Formula  Space group  Functional  K_0 [GPa]
AlPS4  I-4  DFT (r2SCAN)  27